Relaxed structures from a DFT study of Pd on Si's site at the perfect 60° dislocation in Si (Fd-3m)

They can include metastable forms and reference structures, such as a clean host or a free molecule. Learned potentials proposed many of the starting structures, and made any amorphous part.

The defect in the dipole's cell (PdSi575, charge +2), relaxed in r2SCAN:
576
Lattice="18.2425 -18.9558 -1.0481 21.6862 18.9558 0.6063 0 0 15.3992" pbc="T T T"
Si 17.627 -2.759 -0.064
Si 23.801 -0.431 -0.146
Si 25.934 0.402 -0.124
Si 19.81 -16.2 -0.003
Si 15.421 -15.435 0.027
Si 22.097 -15.4 0.013
Si 20.043 -6.727 0.046
Si 15.472 -3.596 -0.002
Si 22.098 -3.572 -0.028
Si 24.307 -2.759 0.001
Si 15.617 -13.085 0.115
Si 22.269 -13.031 0.065
Si 17.827 -12.257 0.075
Si 24.544 -12.268 0.109
Si 17.882 -9.895 0.096
Si 24.593 -9.873 0.108
Si 20.094 -9.092 0.076
Si 13.494 -6.835 0.134
Si 26.843 -6.647 0.129
Si 15.639 -5.95 0.076
Si 22.255 -5.935 0.051
Si 11.296 -3.172 0.134
Si 13.531 -9.155 0.16
Si 26.85 -9.073 0.171
Si 29.096 -5.756 0.197
Si 29.096 -3.302 0.16
Si 11.33 -9.89 0.328
Si 10.892 -0.923 0.325
Si 31.533 -2.625 0.351
Si 32.209 -0.31 0.444
Si 9.127 -6.144 0.466
Si 38.786 -0.424 0.502
Si 34.481 0.4 0.507
Si 6.912 -6.794 0.59
Si 9.143 -3.858 0.585
Si 4.994 -2.74 0.75
Si 34.867 2.744 0.669
Si 30.747 3.822 0.864
Si 33.007 6.759 0.861
Si 5.433 -0.404 0.962
Si 7.707 0.318 1.033
Si 1.135 0.412 0.963
Si 30.791 6.108 0.984
Si 8.398 2.626 1.131
Si 28.598 9.854 1.115
Si 10.844 3.295 1.343
Si 10.842 5.748 1.298
Si 26.477 6.726 1.263
Si 13.088 9.062 1.32
Si 26.417 9.068 1.265
Si 24.305 13.065 1.336
Si 29.049 0.836 1.391
Si 28.63 3.09 1.443
Si 17.681 5.912 1.439
Si 24.306 5.919 1.397
Si 13.097 6.636 1.365
Si 19.895 6.705 1.435
Si 19.839 9.071 1.401
Si 15.344 9.862 1.377
Si 22.052 9.874 1.372
Si 22.099 12.236 1.391
Si 15.389 12.257 1.372
Si 17.663 13.02 1.41
Si 24.463 15.419 1.414
Si 15.63 2.729 1.501
Si 17.843 3.546 1.523
Si 24.461 3.57 1.515
Si 17.829 15.39 1.457
Si 20.115 16.187 1.468
Si 22.309 2.737 1.565
Si 13.977 -0.45 1.672
Si 20.528 -0.418 1.743
Si 16.118 0.391 1.667
Si 27.137 -0.336 1.845
Si 22.704 0.393 1.763
Si 16.484 -16.235 1.935
Si 18.729 -15.403 1.924
Si 18.75 -3.569 1.879
Si 14.375 -2.8 1.916
Si 20.938 -2.766 1.875
Si 18.918 -13.042 1.99
Si 21.159 -12.242 1.989
Si 21.214 -9.873 2.001
Si 16.791 -9.099 2.026
Si 23.453 -9.087 2.023
Si 16.734 -6.744 2.003
Si 23.414 -6.708 1.988
Si 18.92 -5.931 1.963
Si 25.649 -5.897 2.032
Si 12.36 -3.903 2.04
Si 25.532 -3.517 1.959
Si 27.774 -2.637 2.03
Si 14.568 -12.263 2.051
Si 14.606 -9.926 2.083
Si 27.974 -9.92 2.115
Si 30.229 -6.62 2.144
Si 12.434 -6.185 2.11
Si 32.519 -5.879 2.245
Si 10.233 -9.161 2.289
Si 32.639 -3.491 2.281
Si 34.985 -2.761 2.342
Si 31.219 0.679 2.326
Si 10.228 -6.861 2.356
Si 35.49 -0.428 2.427
Si 37.757 0.379 2.443
Si 5.867 -5.965 2.534
Si 8.129 -2.945 2.541
Si 5.943 -3.638 2.643
Si 33.946 3.614 2.647
Si 31.748 2.931 2.722
Si 10.847 -0.887 2.771
Si 34.05 5.942 2.757
Si 2.184 -0.394 2.89
Si 4.471 0.411 2.928
Si 8.568 -0.662 2.953
Si 4.945 2.748 2.988
Si 29.709 6.829 2.954
Si 29.694 9.13 3.02
Si 7.294 3.471 3.057
Si 7.417 5.861 3.091
Si 27.543 6.047 3.23
Si 9.708 6.602 3.199
Si 11.963 9.903 3.227
Si 25.323 9.902 3.185
Si 25.353 12.238 3.236
Si 12.154 2.631 3.325
Si 14.289 5.879 3.311
Si 23.2 6.721 3.318
Si 16.484 9.071 3.312
Si 23.141 9.076 3.289
Si 18.723 9.857 3.325
Si 18.773 12.227 3.333
Si 21.014 13.027 3.325
Si 14.406 3.497 3.392
Si 27.626 3.732 3.414
Si 21.013 5.912 3.367
Si 16.526 6.69 3.351
Si 21.191 15.39 3.385
Si 23.433 16.222 3.362
Si 12.694 0.313 3.501
Si 18.993 2.748 3.477
Si 25.548 2.783 3.464
Si 21.179 3.553 3.467
Si 17.218 -0.42 3.637
Si 19.384 0.399 3.64
Si 23.897 -0.402 3.719
Si 26.057 0.471 3.749
Si 19.8 -16.197 3.846
Si 15.482 -3.598 3.844
Si 22.102 -3.559 3.823
Si 11.221 -2.987 3.846
Si 17.633 -2.764 3.793
Si 15.46 -15.435 3.881
Si 22.087 -15.395 3.861
Si 22.264 -13.029 3.914
Si 17.835 -12.255 3.924
Si 17.885 -9.892 3.946
Si 20.098 -9.088 3.925
Si 20.046 -6.721 3.894
Si 15.64 -5.953 3.932
Si 22.261 -5.927 3.9
Si 24.319 -2.748 3.854
Si 15.625 -13.08 3.958
Si 24.54 -12.267 3.957
Si 24.589 -9.875 3.957
Si 13.542 -9.18 4.039
Si 26.847 -9.079 4.021
Si 13.51 -6.87 4.039
Si 26.837 -6.656 3.979
Si 29.09 -5.77 4.043
Si 29.079 -3.323 4.002
Si 11.335 -9.904 4.182
Si 31.51 -2.655 4.197
Si 32.097 -0.33 4.246
Si 9.139 -6.087 4.305
Si 34.422 0.399 4.335
Si 6.924 -6.75 4.433
Si 9.139 -3.791 4.41
Si 38.797 -0.429 4.359
Si 34.924 2.728 4.537
Si 5.017 -2.741 4.611
Si 30.797 3.782 4.721
Si 33.012 6.744 4.714
Si 1.124 0.415 4.809
Si 30.799 6.079 4.838
Si 5.531 -0.415 4.85
Si 7.875 0.298 4.969
Si 8.43 2.633 4.99
Si 28.599 9.899 4.963
Si 26.418 6.873 5.107
Si 26.391 9.179 5.112
Si 10.859 3.303 5.201
Si 10.848 5.752 5.153
Si 24.296 5.942 5.247
Si 13.101 6.638 5.216
Si 13.09 9.062 5.171
Si 15.347 9.86 5.228
Si 22.054 9.875 5.223
Si 22.101 12.238 5.242
Si 15.393 12.253 5.225
Si 24.312 13.058 5.185
Si 28.729 2.966 5.316
Si 17.68 5.91 5.292
Si 19.895 6.704 5.29
Si 19.84 9.071 5.253
Si 17.667 13.015 5.261
Si 17.835 15.382 5.309
Si 24.478 15.416 5.27
Si 20.117 16.184 5.318
Si 15.622 2.731 5.355
Si 22.298 2.751 5.411
Si 17.843 3.542 5.387
Si 24.444 3.586 5.367
Si 13.846 -0.493 5.498
Si 16.016 0.382 5.507
Si 20.542 -0.414 5.578
Si 22.705 0.407 5.585
Si 18.756 -3.568 5.734
Si 20.943 -2.761 5.727
Si 27.236 -0.331 5.719
Si 16.493 -16.236 5.801
Si 18.736 -15.405 5.786
Si 18.918 -13.043 5.844
Si 21.159 -12.242 5.843
Si 23.414 -6.706 5.84
Si 18.931 -5.928 5.815
Si 12.29 -3.73 5.804
Si 25.537 -3.513 5.811
Si 14.379 -2.801 5.755
Si 14.592 -12.273 5.906
Si 14.629 -9.946 5.943
Si 21.213 -9.872 5.854
Si 16.801 -9.094 5.878
Si 23.453 -9.086 5.874
Si 16.745 -6.738 5.855
Si 12.389 -6.054 5.926
Si 25.65 -5.895 5.883
Si 27.786 -2.647 5.879
Si 27.974 -9.917 5.966
Si 30.229 -6.618 5.995
Si 10.242 -9.135 6.126
Si 32.519 -5.879 6.095
Si 32.641 -3.49 6.129
Si 10.223 -6.834 6.194
Si 34.986 -2.762 6.188
Si 31.37 0.647 6.231
Si 35.469 -0.427 6.257
Si 37.749 0.38 6.285
Si 5.882 -5.943 6.39
Si 8.191 -2.938 6.415
Si 29.09 0.875 6.407
Si 5.987 -3.616 6.507
Si 34.007 3.626 6.502
Si 31.827 2.935 6.575
Si 34.073 5.952 6.61
Si 2.162 -0.396 6.724
Si 4.43 0.418 6.74
Si 4.94 2.751 6.83
Si 29.712 6.861 6.782
Si 8.77 -0.713 6.91
Si 7.291 3.483 6.896
Si 7.415 5.869 6.937
Si 29.702 9.159 6.855
Si 27.506 6.189 7.023
Si 9.707 6.606 7.048
Si 27.574 3.909 7.076
Si 23.145 9.086 7.145
Si 11.964 9.905 7.077
Si 25.321 9.933 7.064
Si 25.361 12.264 7.102
Si 12.155 2.602 7.183
Si 14.399 3.489 7.247
Si 14.287 5.874 7.164
Si 21.022 5.916 7.224
Si 16.523 6.689 7.203
Si 23.206 6.729 7.178
Si 16.483 9.069 7.164
Si 18.723 9.856 7.177
Si 18.772 12.226 7.186
Si 21.012 13.025 7.176
Si 21.184 15.387 7.236
Si 23.423 16.217 7.207
Si 19.021 2.753 7.338
Si 25.574 2.796 7.287
Si 21.216 3.557 7.34
Si 12.757 0.29 7.425
Si 17.225 -0.41 7.457
Si 23.826 -0.4 7.546
Si 19.406 0.403 7.477
Si 25.966 0.444 7.55
Si 17.63 -2.754 7.639
Si 19.809 -16.202 7.704
Si 22.096 -15.402 7.717
Si 20.048 -6.72 7.748
Si 15.476 -3.589 7.7
Si 22.106 -3.557 7.674
Si 24.318 -2.738 7.7
Si 15.461 -15.436 7.751
Si 15.628 -13.084 7.821
Si 22.268 -13.033 7.767
Si 17.835 -12.253 7.778
Si 24.543 -12.269 7.81
Si 17.886 -9.891 7.799
Si 24.592 -9.874 7.809
Si 20.098 -9.085 7.778
Si 13.502 -6.825 7.834
Si 26.843 -6.648 7.829
Si 15.645 -5.943 7.777
Si 22.261 -5.924 7.752
Si 11.3 -3.163 7.834
Si 13.543 -9.143 7.859
Si 26.849 -9.074 7.872
Si 29.096 -5.76 7.896
Si 29.096 -3.307 7.855
Si 11.344 -9.87 8.023
Si 10.893 -0.916 8.025
Si 31.536 -2.639 8.051
Si 9.132 -6.128 8.166
Si 38.785 -0.425 8.216
Si 32.219 -0.331 8.154
Si 34.492 0.392 8.214
Si 6.914 -6.764 8.287
Si 9.147 -3.846 8.284
Si 34.926 2.728 8.412
Si 4.995 -2.74 8.45
Si 30.822 3.855 8.509
Si 33.026 6.781 8.551
Si 5.432 -0.405 8.662
Si 7.706 0.318 8.733
Si 1.136 0.408 8.67
Si 30.813 6.141 8.667
Si 29.042 0.937 8.849
Si 8.396 2.626 8.83
Si 28.597 9.892 8.81
Si 28.666 3.198 8.943
Si 10.842 3.295 9.043
Si 10.841 5.747 8.998
Si 26.434 6.859 8.984
Si 13.088 9.062 9.021
Si 26.397 9.167 8.981
Si 24.307 13.065 9.045
Si 17.683 5.915 9.142
Si 24.312 5.94 9.103
Si 13.096 6.636 9.065
Si 19.897 6.709 9.141
Si 19.841 9.073 9.104
Si 15.346 9.861 9.08
Si 22.053 9.877 9.077
Si 22.099 12.238 9.093
Si 15.391 12.256 9.078
Si 17.666 13.019 9.113
Si 24.464 15.418 9.119
Si 15.631 2.732 9.205
Si 17.844 3.549 9.232
Si 24.554 3.595 9.247
Si 17.83 15.389 9.165
Si 20.116 16.186 9.172
Si 22.381 2.762 9.286
Si 13.978 -0.445 9.374
Si 20.559 -0.402 9.447
Si 16.119 0.395 9.371
Si 27.201 -0.281 9.494
Si 22.744 0.414 9.47
Si 18.736 -15.402 9.638
Si 18.76 -3.56 9.581
Si 14.379 -2.794 9.617
Si 20.949 -2.752 9.577
Si 16.495 -16.238 9.663
Si 18.921 -13.04 9.695
Si 21.161 -12.237 9.691
Si 21.218 -9.867 9.703
Si 16.792 -9.095 9.728
Si 23.457 -9.077 9.723
Si 16.738 -6.74 9.705
Si 23.423 -6.695 9.688
Si 18.925 -5.923 9.665
Si 25.658 -5.878 9.731
Si 12.365 -3.893 9.741
Si 25.552 -3.49 9.656
Si 27.793 -2.6 9.717
Si 14.568 -12.261 9.75
Si 14.607 -9.924 9.784
Si 27.974 -9.919 9.815
Si 30.228 -6.618 9.846
Si 12.444 -6.173 9.809
Si 32.517 -5.877 9.95
Si 10.25 -9.134 9.983
Si 32.633 -3.489 9.99
Si 34.979 -2.76 10.047
Si 31.156 0.723 9.961
Si 10.239 -6.84 10.055
Si 5.867 -5.959 10.241
Si 8.13 -2.943 10.243
Si 35.468 -0.425 10.15
Si 37.744 0.379 10.156
Si 5.943 -3.634 10.347
Si 33.929 3.62 10.347
Si 31.717 2.956 10.405
Si 34.048 5.945 10.45
Si 10.846 -0.886 10.471
Si 2.187 -0.397 10.595
Si 4.473 0.409 10.631
Si 29.732 6.903 10.626
Si 8.567 -0.66 10.654
Si 4.947 2.746 10.69
Si 29.711 9.188 10.707
Si 7.295 3.47 10.757
Si 7.418 5.86 10.792
Si 27.566 6.147 10.877
Si 9.708 6.602 10.9
Si 11.963 9.904 10.927
Si 25.321 9.918 10.926
Si 12.151 2.631 11.024
Si 27.874 3.876 10.983
Si 14.288 5.88 11.012
Si 23.206 6.723 11.028
Si 16.484 9.072 11.014
Si 23.143 9.078 10.996
Si 18.724 9.858 11.028
Si 18.775 12.227 11.036
Si 25.352 12.249 10.959
Si 21.015 13.027 11.028
Si 14.402 3.498 11.091
Si 21.02 5.914 11.073
Si 16.525 6.691 11.052
Si 21.192 15.389 11.088
Si 23.435 16.22 11.068
Si 12.692 0.313 11.202
Si 19.013 2.749 11.176
Si 25.767 2.862 11.199
Si 21.204 3.555 11.169
Si 17.225 -0.419 11.336
Si 19.394 0.4 11.338
Si 23.974 -0.357 11.416
Si 26.157 0.529 11.441
Si 15.482 -3.601 11.544
Si 22.126 -3.536 11.522
Si 11.22 -2.987 11.547
Si 17.634 -2.765 11.493
Si 19.808 -16.197 11.552
Si 15.428 -15.434 11.59
Si 22.093 -15.393 11.564
Si 22.267 -13.027 11.615
Si 17.83 -12.253 11.625
Si 17.887 -9.889 11.646
Si 20.101 -9.08 11.625
Si 20.056 -6.711 11.594
Si 15.635 -5.959 11.632
Si 22.272 -5.909 11.599
Si 24.347 -2.715 11.553
Si 15.617 -13.079 11.66
Si 24.542 -12.264 11.657
Si 24.592 -9.871 11.656
Si 13.525 -9.195 11.738
Si 26.848 -9.073 11.72
Si 13.504 -6.88 11.738
Si 26.839 -6.649 11.678
Si 29.088 -5.76 11.742
Si 29.08 -3.308 11.698
Si 11.315 -9.925 11.876
Si 31.491 -2.63 11.894
Si 31.986 -0.279 11.936
Si 9.139 -6.089 12.007
Si 34.35 0.415 12.036
Si 6.924 -6.753 12.139
Si 9.138 -3.792 12.113
Si 38.796 -0.43 12.062
Si 5.019 -2.742 12.317
Si 34.875 2.741 12.25
Si 30.532 3.764 12.293
Si 32.98 6.715 12.402
Si 1.124 0.416 12.511
Si 30.756 6.055 12.501
Si 5.534 -0.417 12.553
Si 7.877 0.297 12.671
Si 8.431 2.632 12.691
Si 28.604 9.896 12.667
Si 26.461 6.813 12.832
Si 26.412 9.135 12.83
Pd 28.545 2.69 12.906
Si 10.858 3.303 12.901
Si 10.848 5.752 12.852
Si 24.316 5.934 12.949
Si 13.099 6.639 12.916
Si 13.089 9.063 12.871
Si 15.345 9.861 12.929
Si 22.054 9.874 12.927
Si 22.101 12.236 12.945
Si 15.391 12.254 12.927
Si 24.313 13.06 12.903
Si 15.619 2.728 13.049
Si 17.679 5.908 12.991
Si 19.895 6.703 12.99
Si 19.84 9.07 12.955
Si 17.665 13.015 12.962
Si 17.832 15.382 13.011
Si 24.479 15.417 12.979
Si 20.115 16.183 13.019
Si 22.35 2.753 13.097
Si 17.84 3.539 13.076
Si 24.512 3.583 13.058
Si 13.843 -0.498 13.195
Si 16.014 0.378 13.202
Si 20.561 -0.411 13.27
Si 22.731 0.407 13.276
Si 18.76 -3.568 13.431
Si 20.948 -2.76 13.423
Si 16.482 -16.233 13.496
Si 18.73 -15.403 13.482
Si 18.917 -13.041 13.542
Si 21.159 -12.239 13.541
Si 23.421 -6.698 13.538
Si 18.93 -5.929 13.513
Si 12.284 -3.74 13.503
Si 25.555 -3.491 13.511
Si 14.374 -2.808 13.454
Si 27.271 -0.279 13.462
Si 14.572 -12.277 13.603
Si 14.619 -9.95 13.641
Si 21.216 -9.869 13.552
Si 16.794 -9.098 13.576
Si 23.456 -9.08 13.572
Si 16.744 -6.741 13.553
Si 12.381 -6.066 13.625
Si 25.658 -5.879 13.582
Si 27.807 -2.614 13.584
Si 27.974 -9.915 13.664
Si 30.227 -6.612 13.693
Si 10.229 -9.16 13.826
Si 32.515 -5.867 13.791
Si 32.631 -3.474 13.823
Si 10.216 -6.855 13.894
Si 34.978 -2.755 13.885
Si 35.442 -0.415 13.942
Si 37.732 0.383 13.977
Si 31.289 0.701 13.955
Si 5.884 -5.954 14.097
Si 8.19 -2.942 14.118
Si 5.987 -3.625 14.211
Si 31.627 2.999 14.212
Si 33.871 3.64 14.176
Si 34.047 5.953 14.306
Si 2.166 -0.393 14.422
Si 4.434 0.42 14.439
Si 29.037 0.914 14.417
Si 4.946 2.752 14.53
Si 29.707 6.815 14.477
Si 8.769 -0.717 14.612
Si 7.295 3.485 14.597
Si 7.417 5.87 14.636
Si 29.692 9.12 14.555
Si 27.564 5.966 14.695
Si 9.708 6.608 14.748
Si 27.662 3.63 14.843
Si 23.149 9.078 14.844
Si 11.963 9.909 14.776
Si 25.336 9.899 14.773
Si 25.369 12.24 14.808
Si 12.154 2.599 14.882
Si 14.398 3.486 14.943
Si 14.285 5.871 14.863
Si 21.023 5.911 14.92
Si 16.521 6.686 14.901
Si 23.211 6.723 14.873
Si 16.481 9.067 14.862
Si 18.72 9.855 14.876
Si 18.771 12.224 14.885
Si 21.01 13.024 14.875
Si 21.184 15.386 14.934
Si 23.421 16.223 14.908
Si 19.014 2.748 15.02
Si 25.555 2.746 15.01
Si 21.208 3.55 15.009
Si 17.222 -0.415 15.149
Si 12.755 0.285 15.123
Si 19.403 0.398 15.164
